r2SCAN on HSE06 geometries predicts that In on Hf's site in monoclinic HfO2 (P21/c) (charge +1, spin 1, about C1 symmetry) (remark: a lower, rearranged state exists) has an integrated spin density summed over all Hf sites of -0.07 electrons, an integrated spin density summed over all In sites of 0.00 electrons and an integrated spin density summed over all O sites of 2.08 electrons.